{"compound": "TaWMo", "space_group": "Fmm2", "system": "+1.5% biaxial strain in the (001) plane", "method": "EAM (force field)", "volume per atom [Å³/atom]": 16.7}
{"compound": "ScSbSTe2", "system": "sheet", "method": "GGA-PBE", "mean nearest-neighbor separation [Å]": 2.822, "thickness excluding van der Waals radii [Å]": 6.799, "cell length a [Å]": 4.109, "avg. NN distance at the Sc site (3 neighbors) [Å]": 2.555}
{"compound": "SrAl2SnO6 (strontium aluminum tin oxide)", "space_group": "I-42m, no. 121", "method": "SevenNet-l3i5 (machine-learned potential)", "heat of formation [eV per atom]": -2.44}
{"compound": "GeSc2Te4", "system": "sheet, uniaxial strain of +0.8% parallel to the shortest primitive vector", "method": "GGA-PBEsol", "ionization potential [eV]": 5.31}
{"compound": "YAlO3 (yttrium aluminum oxide)", "space_group": "C2/m, no. 12", "method": "PBE0@PBE", "calculated minimum direct band gap [eV]": 6.728}
{"compound": "ordered Hf0.75Ti0.25O2", "space_group": "I-42m, no. 121", "method": "GGA-PBE", "calculated Eg [eV]": 3.35}
{"compound": "Bi3AsO7", "space_group": "P-1, no. 2", "system": "ε_biax = +1% in the (001) plane, all other strains zero", "method": "GGA-PBE", "mean nearest-neighbor separation [Å]": 2.010, "shortest As–neighbor distance in the first coordination shell [Å]": 1.843, "first-shell As bond distance (max.) [Å]": 1.989}
{"compound": "Ga5SbAs6", "space_group": "Pmm2, no. 25", "system": "lattice parameters set to Ga5AlAs6 values", "method": "GGA-PBEsol", "mean nearest-neighbor separation [Å]": 2.425, "avg. NN distance at the Sb site (4 neighbors) [Å]": 2.726}